Calculated properties

Task: estimate the r2SCAN+rVV10 result for the (111) face of BaHgSnTe4 (space group Fdd2, orthorhombic).
Answer: specific surface energy 0.4 J/m²

Q: What does DFT-r2SCAN give for Li3Co4Ni3Ga8 (space group Cmmm, orthorhombic)?
A: The crystal density is 7.48 g/cm³, the formation energy ΔEcp relative to the most competing phases is 47 meV per atom, the E_coh per atom is 3.62 eV per atom and the density of states at the Fermi level is 0.48 per eV per atom.

Q: What does DFT-r2SCAN give for Na3AcBi2Se4S2 (space group C2/m, monoclinic)?
A: The G is 22 GPa and the Young's modulus is 54 GPa.

Q: What does r2SCAN+U give for Cu3O2 (space group Cmmm)?
A: The computed smallest direct band-gap energy Eg,dir is 0.97 eV.

Task: estimate the DFT-r2SCAN result for CaPtOF2 (space group Pmn2_1, orthorhombic).
Answer: formation energy per atom -2.7 eV per atom

Task: estimate the r2SCAN+U result for AlV2F9 (space group P-3m1, trigonal).
Answer: crystal density 3.07 g/cm³ and formation energy ΔEcp relative to the most competing phases 24 meV per atom

Q: What does r2SCAN+rVV10 give for 2H epsilon-GaSe?
A: The G is 20 GPa and the Young's modulus is 49 GPa.

Task: estimate the r2SCAN+rVV10 result for the (001) surface of AgHg2InTe4 (space group I-42m).
Answer: ionization potential (IP) 5.3 eV

Task: estimate the r2SCAN+U result for Fe2O3 (space group P4122).
Answer: net magnetization 0.5 μB/atom
In experiments on Fe2O3 (maghemite (γ)), the saturation moment per atom is 0.476 μB (0 K).

Task: estimate the DFT-r2SCAN result for the (11-20) surface of CuVO3 (space group R3c).
Answer: specific surface energy 0.8 J/m²

Task: estimate the DFT-HSE06 result for Eu3Cu2Se4 (space group R-3m, rhombohedral) (remark: the magnetic order is undecided).
Answer: maximum on-site magnetic moment 6.91 μ_B, μ_0M_s 1.09 T and FM stabilisation energy against the most favourable competing order 0.0 meV per magnetic atom

Task: estimate the DFT-r2SCAN result for Ba4Mn2Ti2O11 (space group P4_2/mmc, tetragonal).
Answer: formation energy per atom -3.0 eV per atom

Q: What does r2SCAN+rVV10 give for MgBeSe2 (space group P4/nmm)?
A: The computed smallest direct band-gap energy Eg,dir is 2.79 eV.

Q: What does r2SCAN+U give for MnFe2IrO6 (space group R3, rhombohedral)?
A: The computed energy gap is 0.0 eV.

Task: estimate the r2SCAN+rVV10 result for Cu2TaO4 (space group Cc, monoclinic).
Answer: formation energy per atom -1.8 eV per atom

Q: What does DFT-r2SCAN give for Hf5Fe2Cu (space group Cm, monoclinic)?
A: The crystal density is 12.30 g/cm³, the formation energy ΔEcp relative to the most competing phases is 94 meV per atom, the E_coh per atom is 5.69 eV per atom and the density of states at the Fermi level is 0.74 per eV per atom.